Computed values

Calculations on SnGeSi4 [Cm, monoclinic] with r2SCAN yield a theoretical band gap E_g of 0.52 eV.
Calculations on the zirconium vanadium niobium nitride ZrV2NbN4 [P4/mmm, tetragonal] with HSE06 (remark: not the ground state) yield a theoretical band gap E_g of 0.00 eV.
With LDA, we obtain for HgAg2GeS2TeSe [P1, triclinic] (cell parameters taken from Ag2HgSnS2TeSe) a theoretical band gap E_g of 0.00 eV.
With HISS, we obtain for SrRhGa [P4/nmm] (+1.5% biaxial strain in the (001) plane, other dimensions held) a theoretical band gap E_g of 0.00 eV.
With r2SCAN, we obtain for ScSb2O4Cl [P4/mmm, tetragonal] an electron band mass of 0.28 m_e.
Experiment gives SnS (Pnma) at ambient pressure a shear modulus of 14.5 GPa (ultrasonic pulse echo), a Young's modulus of 39.6 GPa (ultrasonic pulse echo), a Poisson's ratio of 0.37 (ultrasonic pulse echo), a longitudinal speed of sound of 3715 m/s (ultrasonic pulse echo) and a transverse speed of sound of 1701 m/s (ultrasonic pulse echo). Experiment gives SnS (orthorhombic layer, Pnma) at ambient pressure a Debye temperature of 300 K (calorimetric, three-dimensional Debye fit over narrow temperature range). With PET-OMAD-S (machine-learned potential), we obtain for alpha-SnS (pressurized to 3 GPa) a VRH shear modulus G of 29.91 GPa, a VRH-averaged elastic modulus E of 76.56 GPa, a Voigt-Reuss-Hill Poisson ratio ν_VRH of 0.280, a v_L (polycrystal) of 4.128 km/s, a polycrystalline transverse sound velocity of 2.283 km/s and a Debye temperature from elastic constants of 271.0 K.
Calculations on TiNiIn [P-62m] with PBEsol yield a bulk modulus B of 140 GPa.
With r2SCAN, we obtain for the Ta-W-Ru compound TaW3Ru2 [Cmmm, orthorhombic] an enthalpy of formation of 0.05 eV per atom.
With PET-MAD-S 1.6 (machine-learned potential), we obtain for TlGaF4 [P4/mmm] an enthalpy of formation of -2.63 eV per atom.
Calculations on Hg4SeS2Te [Pm] with LDA yield a theoretical band gap E_g of 0.00 eV.
Calculations on CdGePAs [I212121, orthorhombic] with r2SCAN yield a theoretical minimum direct band gap of 0.671 eV.
With PET-MAD-S 1.6 (machine-learned potential), we obtain for LiO2 [P21/c] (remark: without LO-TO splitting) a highest-frequency Γ mode without LO–TO splitting of 1206 cm⁻¹.
With PET-OMat-S (machine-learned potential), we obtain for the La-Cu-Au-Ga compound La6CuAuGa4 [I4/mmm, tetragonal] a polycrystalline transverse sound velocity of 1.767 km/s and a Debye temperature from elastic constants of 197.3 K.
Calculations on the beryllium zinc selenide BeZnSe2 [Pna21, orthorhombic] (pressurized to 1.5 GPa) with B1WC yield a theoretical minimum direct band gap of 3.654 eV.
Calculations on the niobium selenide NbSe2 [P63/mmc, hexagonal] (cell parameters taken from CuSe2) with SCAN+rVV10 yield a density of electronic states g(E) within roughly 0.2 eV on either side of the Fermi level of 0.898 states/eV per atom.
Calculations on the yttrium lutetium oxide YLuO4 [C2/m, monoclinic] with r2SCAN yield a highest Gamma-point phonon wavenumber of the calculated cell of 920.4 cm⁻¹ and an YO2–LuO2 mixing energy (C2/m endmembers as reference) of 2.399 meV per atom.